Computed values

a monoclinic Br<sub>4</sub>HgPb<sub>2</sub>(001) slab (space group C2/m, No. 12) (film thickness 7.2 Å) was studied in SOGGA, where its ionization potential equals 6.22 eV. Within DFT-PBEsol, Te substituting for Se (site 1 of 2) in Sc3SbSe2 (space group C2/c) (1 in 12) is found to have a density of states within about 0.4 eV of the Fermi energy of 0.530 states/eV per atom. Within DFT-r2SCAN, a cubic CoCuTi<sub>2</sub>(110) slab (space group Fm-3m, No. 225) (film thickness 4.2 Å) is found to have a density of states within about 0.2 eV of the Fermi energy of 1.116 states/eV per atom. Within DFT-HSE06, Co substituting for Rh (site 4 of 4) in W2Rh9Zn (space group P4/mmm) (11.1% Co) is found to have a density of states within about 0.4 eV of the Fermi energy of 0.479 states/eV per atom. Substitutional Pb on the Al site in Cs2LiAlCl6 (space group Fm-3m) (1-in-4 replacement) was studied in DFT (LDA) (remark: doubtful: the moment doesn't fit the electron count, so bands are partly filled on this k-mesh), where its total magnetization of the cell equals 0.729 Bohr magnetons and its largest local magnetic moment (spin contribution) equals 0.147 Bohr magnetons. Within HISS+SOC, a tetragonal MoNiPdPt(110) slab (space group P4mm, No. 99) (film thickness 5.7 Å) is found to have a work function of 4.81 eV. Within DFT-HSE06, Re substituting for Nb in ilmenite-type LiNbO3 (space group R-3) (1 in 8) (remark: doubtful: it includes the strain energy of another functional's geometry) is found to have a substitution energy E<sub>sub</sub> of 5.88 eV. Sr2P2O7 (space group C2/m) was studied in DFT-PBEsol, where its formation energy from the elements equals -2.83 eV per atom. Within BLYP, B substituting for C (next to 3 Ge and 1 Si) in monoclinic CGe<sub>3</sub>Si (space group Cm, No. 8) (on 1 of 6 sublattice sites) is found to have a density of states within about 0.4 eV of the Fermi energy of 0.093 states/eV per atom. A (110) film of AuAg6Zn2 (about 11 Å thick (on the ordered crystal's own axes), with Cu for the outermost Ag) was studied in DFT-PBEsol, where its average distance from each atom to its closest neighbor equals 2.601 Å, its vertical height h between the lowest and highest atoms equals 9.955 Å and its substituent–host nearest-neighbor distance in the film equals 2.448 Å. A neutral Se vacancy defect (5-fold site) in tetragonal Co<sub>9</sub>Se<sub>8</sub> (space group I4/mmm, No. 139) (cobalt-rich, 34 atoms/cell) was studied in PET-OMat-S (machine-learned potential), where its E<sub>f</sub> equals 3.22 eV. Within DFT-PBEsol, a trigonal CdPb<sub>5</sub>S<sub>6</sub>(10-10) slab (space group P-3m1, No. 164) (film thickness 3.6 Å) is found to have an ionization potential of 4.55 eV. Within DFT-PBEsol, monoclinic As<sub>3</sub>Cu<sub>2</sub>SbSn<sub>2</sub> (space group C2, No. 5) is found to have a formation energy from the elements of 0.04 eV per atom. monoclinic Al<sub>2</sub>Au<sub>8</sub>Y (space group C2/m, No. 12) was studied in PET-OMAD-S (machine-learned potential), where its Hill-averaged shear modulus G<sub>H</sub> equals 21.48 GPa, its VRH-averaged elastic modulus E equals 60.71 GPa, its Poisson's ratio (Hill) equals 0.413, its aggregate compressional wave velocity V<sub>P</sub> equals 3.140 km/s, its transverse sound velocity v<sub>t</sub> of the polycrystalline aggregate equals 1.208 km/s and its Debye temperature Θ<sub>D</sub> from the average sound velocity equals 156.7 K. Within DFT-PBEsol, trigonal AlVW (space group P3m1, No. 156) is found to have a density of states within about 0.2 eV of the Fermi energy of 0.474 states/eV per atom, a Fermi velocity averaged over the Fermi surface of 3.847 10⁵ m/s, a Hill-averaged shear modulus G<sub>H</sub> of 90.34 GPa, a VRH-averaged elastic modulus E of 236.7 GPa, a C11 of 361.7 GPa and a C12 of 155.9 GPa. a monoclinic Au<sub>9</sub>Ti(010) slab (space group C2/m, No. 12) (film thickness 8.0 Å) was studied in DFT-PBEsol, where its work function equals 5.02 eV.